Calculated properties

[rev-vdW-DF2] NbSiAs (P4/nmm): magnetic moment per atom = 0.0 μB per atom
[r²SCAN] KLu2F7 (Cmmm): optical dielectric constant = 2.12
[the Bethe-Salpeter equation (on r2SCAN's bands)] Cs2AgScCl6 (Fm-3m): first bright exciton's total oscillator strength = 0.71 per nm³, exciton singlet–triplet splitting = 212.0 meV, S_1 exciton binding energy (BSE) = 0.991 eV, energy of the first bright exciton relative to the lowest singlet exciton = 40 meV
[r2SCAN+rVV10] LiSrP (Pnma): magnetic moment per atom = 0.0 μB per atom
[r²SCAN] YbRu2P2 (I4/mmm): r2SCAN plasma frequency = 3.71 eV, electrical resistivity of a square nanowire 8 nm wide at 300 K (r2SCAN) = 20.9 μΩ cm, r2SCAN electron-phonon resistivity at 77 K in the Ziman approximation = 1.36 μΩ cm, temperature coefficient of resistivity (TCR) due to electron-phonon scattering at 300 K, calculated with r2SCAN = 0.39 % per K, Drude relaxation time at 300 K (r2SCAN) = 31.4 fs, maximum-to-minimum directional resistivity ratio from the r²SCAN functional = 1.67
[r²SCAN] CaCu5-type YNi5: volumetric mass density = 7.99 g/cc, energy relative to competing phases = -36 meV/atom, cohesive energy of the solid = 4.86 eV/atom, DOS at the Fermi level = 0.72 per eV per atom [observed: density = 7.76 g/cm³ (CaCu5 type, X-ray density from lattice constants)]
[r2SCAN with independent particles and HSE06's gap] Na7Sn2I11 (C2/m), gap: HSE06, wavelength: 589, thickness: 500: spread of the absorption onset energy E_onset between polarisations = 1.19 eV, optical absorption coefficient α at 589 nm = 0.00 per μm, photovoltaic efficiency limit for an absorber thickness of 500 nm = 17.8 %, electronic contribution to the relative permittivity at the independent-particle level = 4.48
[r²SCAN] TcH (Fm-3m): magnetic moment per atom = 0.0 μB per atom
[HSE06] Tl3SbSe3 (P213): calculated smallest direct gap = 1.68 eV
[r2SCAN+rVV10] ordered CsSn0.5Ge0.5Br3 (Cm): E_form = -1.3 eV/atom
[a fit to the RPA's screening (on r2SCAN's bands)] Mg2CdAs2 (P3m1): inverse range of the dielectric screening = 1.19 Å⁻¹
[r²SCAN] NaAlS2 (R-3m): electron band mass = 0.44 mₑ
[r²SCAN] SrNiPF (P4/nmm): volumetric mass density = 4.92 g/cc, energy relative to competing phases = -6 meV/atom, cohesive energy of the solid = 4.82 eV/atom, DOS at the Fermi level = 0.36 per eV per atom
[r²SCAN] ScNi4Ga (F-43m): calculated band gap = 0.0 eV
[isotropic Eliashberg theory in PBEsol] Ba2Tl3Ga (Cm): isotropic Eliashberg T_c = 0.0 K
[r2SCAN+rVV10, from the Fermi surface] NdRu2Rh2B4 (P-4): mean intraband plasma frequency = 2.34 eV
[r2SCAN+rVV10] NaMgBi (Cmc21): magnetic moment per atom = 0.0 μB per atom
[PBEsol] fluorite-type RhH2: λ⟨ω²⟩ = 1529 meV², ω_log = 29.5 meV
[r²SCAN] ZrBe13 (Fm-3c): volumetric mass density = 2.77 g/cc, energy relative to competing phases = -31 meV/atom, cohesive energy of the solid = 4.15 eV/atom, DOS at the Fermi level = 0.19 per eV per atom [observed: density = 2.72 g/cm³ (given as specific gravity)]
[r²SCAN] Pb2BiVO6 (Cmc21): calculated band gap = 3.1 eV
[r2SCAN+rVV10] ZrAsTe (P4/nmm): volumetric mass density = 6.78 g/cc, energy relative to competing phases = 42 meV/atom, cohesive energy of the solid = 4.84 eV/atom, DOS at the Fermi level = 0.26 per eV per atom
[r²SCAN] RaPt2O4 (P-1): atomic volume = 15 Å³ per atom
[rev-vdW-DF2] RbI3 (Cmcm): magnetic moment per atom = 0.0 μB per atom
[r2SCAN+rVV10, from the optical spectrum] CaAc2Te7 (Cmmm): plasma frequency of the conduction electrons = 5.15 eV
[r2SCAN with spin-orbit coupling] In2AlAsTe3 (Pmm2): r2SCAN Rashba coefficient α_R at the valence band maximum = 1.41 eV Å, valley splitting energy at the top of the valence band with the r2SCAN meta-GGA = 0.000 meV
[r2SCAN+D4] BrCl (P3121): E_form = -0.1 eV/atom
[r2SCAN+rVV10] CaInCl4 (C2/m): volumetric mass density = 2.89 g/cc, energy relative to competing phases = 84 meV/atom, cohesive energy of the solid = 3.66 eV/atom
[isotropic Eliashberg theory in PBEsol] pyrite-type RhTe2: isotropic Eliashberg T_c = 3.0 K [observed: superconducting temperature = 1.51 K (C2)]
[r²SCAN] RbPdP (P4/nmm): electrical resistivity of a square nanowire 8 nm wide at 300 K (r2SCAN) = 68.7 μΩ cm
[HSE06] Pb3Pt7Se12 (Cm): atomic volume = 25 Å³ per atom
[r²SCAN] CaGa2H2 (P-3m1): calculated band gap = 0.0 eV
[r²SCAN] ordered Zr0.5Ti0.5O2 (Pc): ε_s = 43 [observed: Zr0.5Ti0.5O2 (Pbcn): static permittivity = 42 (microwave range)]